Crystal, Theory, Remark, Result
"a-SiCN:H (58 at.% Si, 8 at.% C, 29 at.% N and 5 at.% H, mass density 2.353 g cm⁻³)", r2SCAN+rVV10, a learned potential made the glass; this method failed its lab check; its conductivities tend to be low, k_AF (T = 100 K) 0.375 W/mK; k_AF (T = 150 K) 0.548 W/mK; k_AF (T = 200 K) 0.663 W/mK; k_AF (T = 250 K) 0.740 W/mK; k_AF (T = 400 K) 0.860 W/mK; k_AF (T = 500 K) 0.897 W/mK
amorphous Zr59Hf41 oxide, r2SCAN+rVV10, a learned potential made the glass; this method failed its lab check; its conductivities tend to be low, k_AF (T = 100 K) 0.447 W/mK; k_AF (T = 150 K) 0.636 W/mK; k_AF (T = 200 K) 0.776 W/mK; k_AF (T = 250 K) 0.875 W/mK; k_AF (T = 400 K) 1.03 W/mK; k_AF (T = 500 K) 1.08 W/mK
"a-SiN:H (44.3 at.% Si, 49.5 at.% N and 6.2 at.% H, mass density 2.8 g cm⁻³)", r2SCAN+rVV10, a learned potential made the glass; this method failed its lab check; its conductivities tend to be low, k_AF (T = 600 K) 1.55 W/mK
amorphous Si58Al32P10 oxide, r2SCAN+rVV10, a learned potential made the glass; this method failed its lab check; its conductivities tend to be low, k_AF (T = 600 K) 1.14 W/mK